DFT results

With DFT-PBEsol, we obtain for AlIn₄P₂Sb₃ [No. 44] a volume of 29.5 Å³/atom. Calculations on RbBeF3 [P212121] with DFT-r2SCAN yield a calculated widest gap near the Fermi level of 7.744 eV and a calculated gap between filled and empty levels of 7.744 eV. Calculations on a neutral missing W atom (site 1 of 2) in NbW₂TiO₈ [No. 47] (36-atom cell, from the pure elements) with OFR2 (remark: doubtful: it includes the strain energy of another functional's geometry) yield a formation energy of 0.23 eV. Calculations on an isolated sheet of Mo₂W₂NbS₁₀ with DFT-PBEsol yield a lattice constant a of 3.184 Å, a lattice constant b of 27.61 Å and a height between the outermost atoms of 3.127 Å. When Al3YB4O12 (R32) is measured, a = 9.295, c = 7.243 Å (huntite type, single crystal, X-ray diffraction). With DFT-HSE06, we obtain for YAB (Al₃YB₄O₁₂) [No. 155] a lattice constant a of 9.270 Å and a lattice constant c of 7.236 Å. With DFT-r2SCAN, we obtain for a (100)-oriented CuAg₄ surface [No. 63] (5.9 Å film) a mean distance to the nearest neighbour of 2.734 Å, a distance between the film's outermost nuclei of 4.170 Å and a shortest distance between two atoms of 2.589 Å. Calculations on a (101̄0)-oriented PdGdSb surface [No. 186] (7.9 Å film) with DFT-PBEsol yield a calculated band gap of 0.00 eV. Calculations on MgY8S4 [C2/m] with DFT (LDA) yield a density of states within about 0.4 eV of the Fermi level of 0.792 states/eV per atom. With SevenNet-0+D3(BJ) (machine-learned potential), we obtain for BaPdS2 [Cmcm] a volume of 24.6 Å³/atom. With optB88-vdW, we obtain for an isolated sheet of PdBr₃ [No. 12] (3 layers) a work function of 6.01 eV. With DFT (LDA), we obtain for ScZr2In3 [Cmmm] a density of states within about 0.2 eV of the Fermi level of 0.812 states/eV per atom. Calculations on Nb2Mo3N5 [P-6m2] with DFT-HSE06 yield a density of states within about 0.4 eV of the Fermi level of 0.373 states/eV per atom.